DFT results

[GAM] CsSbSTe (R3m): electron effective mass = 0.18 m₀
[PBEsol] Ga5AlP4As2 (P3m1): electron effective mass = 0.22 m₀
[MS-B86bl] AgMgCuSe2 (P2/c): electron effective mass = 0.30 m₀
[r2SCAN] Na2AgI3 (Immm): electron effective mass = 0.28 m₀
[r2SCAN] ordered BaSe0.25S0.5Te0.25 (Pmmm) (remark: doubtful): electron effective mass = 0.41 m₀
[r2SCAN] half-Heusler HfPtGe (F-43m): electron effective mass = 0.99 m₀
[r2SCAN+rVV10] CdMnSe2 (Pmm2) (remark: not the ground state): electron effective mass = 0.08 m₀
[AK13] SbScS2Te (Cm): electron effective mass = 1.16 m₀
[LDA] BaAgSbSe3 (P2_1/m): electron effective mass = 0.25 m₀
[BEEF-vdW] CsRbK2Cl4 (P2/m): electron effective mass = 0.46 m₀
[r2SCAN] BeZnCdS2Se (P2_1): electron effective mass = 0.22 m₀
[revTPSS] NaGaSnO4 (I-4): electron effective mass = 0.40 m₀
[vdW-DF-cx] magnesium molybdate (Cmcm) (remark: doubtful): electron effective mass = 3.36 m₀
[AK13] ordered Sr0.5Ca0.5C2N2S2 (C2) (remark: doubtful): electron effective mass = 5.25 m₀
[r2SCAN] Rb2NaAgTiTe4 (C222): electron effective mass = 1.28 m₀
[HLE17] MgBi2 (I4_122): electron effective mass = 0.09 m₀
[r2SCAN] CuAl3Sb2Te2 (P-4m2) (remark: doubtful): electron effective mass = 0.21 m₀
[PBEsol] LiAuMoO4 (I-4): electron effective mass = 0.83 m₀
[r2SCAN] OsAs4 (C222_1) (remark: doubtful): electron effective mass = 0.59 m₀
[WC] CsLiMgTe2 (I-4m2): electron effective mass = 0.37 m₀
[LDA] ordered Sc2Se1.75S1.25 (C2): electron effective mass = 0.37 m₀
[LDA] ordered Cd0.6Zn0.4Te (I-4m2): electron effective mass = 0.05 m₀
[PBEsol+D3(BJ)] ordered AlP0.6As0.4 (I-4m2) (remark: doubtful): electron effective mass = 0.37 m₀
[HSE06+D3(BJ)] ScBi3Se2Te4 (Pm): electron effective mass = 0.26 m₀
[PBEsol] silver bismuth tungstate (P-1): electron effective mass = 1.00 m₀
[TASK] Li2HfI6 (R-3): electron effective mass = 1.84 m₀
[LDA] ordered Al3.5Ga0.5CO4 (Cm): electron effective mass = 0.40 m₀
[LDA] rock-salt sodium bromide (Fm-3m): electron effective mass = 0.29 m₀
[r2SCAN+SOC] CaIn2PbBr6 (R3) (remark: doubtful): electron effective mass = 1.46 m₀
[LDA] MgTiRhGa (F-43m): electron effective mass = 1.62 m₀
[MVS] MgZn5S5Se (P3m1): electron effective mass = 0.23 m₀
[HSE06+D3(BJ)] Lu3BiO4Br4 (I4mm): electron effective mass = 0.45 m₀